{"compound": "Ti adatom on Rh(110)", "method": "PBEsol", "remark": "the adatom is metastable, as it's lower once it enters or rearranges the surface", "energy change on exchange with a surface atom [eV]": -0.278}
{"compound": "individual gold atom adsorbed on the (111) surface of aluminum under an equibiaxial compressive strain of 3%", "method": "r²SCAN+rVV10", "energy change on exchange with a surface atom [eV]": 0.177}
{"compound": "In adatom on Cu(100)", "method": "r²SCAN+rVV10", "energy change on exchange with a surface atom [eV]": 0.427}
{"compound": "a single W adatom on two layers of pseudomorphic Ag on W(110)", "method": "r²SCAN+rVV10", "remark": "a lower site may have been missed; the adatom is metastable, as it's lower once it enters or rearranges the surface; the added element's arrangement is assumed", "energy change on exchange with a surface atom [eV]": -1.292}